Simulation summary

A neutral missing manganese atom in FrMnF₃ (Pm3̄m) (periodic cell with 30 atoms) was studied in PBEsol, where its net spin magnetisation per cell equals 3 μB and its largest on-site spin moment equals 4.214 μB.
A neutral Se-on-Pt antisite (site 2 of 3) in Pt5Se8Te2 (P-3m1) (45-atom cell, from the pure elements) was studied in HSE06+D3(BJ) (remark: doubtful: it includes the strain energy of another functional's geometry), where its ΔEf equals 1.93 eV.